DFT results

crystal	system	theory	remark	result
splitting of chemisorbed CH2NH2 into adsorbed CHNH2 and a hydrogen adatom on Al-terminated Al3Ta(110)	-	RPBE//rev-vdW-DF2	-	ETS − EIS, with the adsorbed reactant as initial state 1.77 eV
PFO(a) → PO(a) + F(a) on the Ir(111) facet	-	RPBE//rev-vdW-DF2	-	ETS − EIS, with the adsorbed reactant as initial state 0.94 eV
TiHNCl* → TiNCl* + H* on N/Ti-terminated TiN(100)	-	optB88-vdW//rev-vdW-DF2	the same calculation in rev-vdW-DF2 missed its lab check	ETS − EIS, with the adsorbed reactant as initial state 1.70 eV
the reaction CH2CN* → CHCN* + H* on Si-terminated NiSi2(111)	-	r²SCAN+rVV10//rev-vdW-DF2	the same calculation in rev-vdW-DF2 missed its lab check	ETS − EIS, with the adsorbed reactant as initial state 1.27 eV
SiCl4(a) → SiCl3(a) + Cl(a) on the Co(0001) facet	-	RPBE//rev-vdW-DF2	DFT didn't follow the whole path; the reactant is unbound in this method, so this means little	ETS − EIS, with the adsorbed reactant as initial state 1.07 eV
reaction AlH2(EtCp)* → AlH2* + (EtCp)* on Al-terminated RuAl(100)	-	rev-vdW-DF2	this method missed its lab check	ETS − EIS, with the adsorbed reactant as initial state 0.73 eV; saddle-point energy with respect to the gaseous reactant -1.90 eV
CH3CCH* → CH2CCH* + H* on Ru/Si-terminated RuSi(110) with the CsCl structure	-	r²SCAN+rVV10//rev-vdW-DF2	the same calculation in rev-vdW-DF2 missed its lab check	ETS − EIS, with the adsorbed reactant as initial state 0.67 eV; saddle-point energy with respect to the gaseous reactant -1.23 eV
breakdown of SiI3CH2CHCH2 already adsorbed on Co/Si-terminated CoSi(100) into CH2CHCH2* and SiI3*	-	rev-vdW-DF2	this method missed its lab check; a lower path, on which other bonds change too, may exist	ETS − EIS, with the adsorbed reactant as initial state 1.06 eV; saddle-point energy with respect to the gaseous reactant -1.34 eV
formation of Me-amd* and O* from CH3NC(CH3)(O)NCH3* on the (0001) surface of ruthenium	Me-amd: N,N'-dimethylacetamidinate	optB88-vdW//rev-vdW-DF2	the same calculation in rev-vdW-DF2 missed its lab check	ETS − EIS, with the adsorbed reactant as initial state 0.38 eV
SiH(CH3)3* → SiH(CH3)2* + CH3* on Mo(110)	-	RPBE//rev-vdW-DF2	it probably has a faster way to split; the reactant is unbound in this method, so this means little	ETS − EIS, with the adsorbed reactant as initial state 1.19 eV
decomposition SiF2I* → SiFI* + F* over MnP-structured RhSi (011), Si termination, axes b < a < c	-	RPBE//rev-vdW-DF2	-	ETS − EIS, with the adsorbed reactant as initial state 0.39 eV
breakdown of CH3C(C)NCHCHN already adsorbed on Al/Ni-terminated NiAl(110) into CH3CC* and NCHCHN*	-	optB88-vdW//rev-vdW-DF2	the same calculation in rev-vdW-DF2 missed its lab check	ETS − EIS, with the adsorbed reactant as initial state 1.00 eV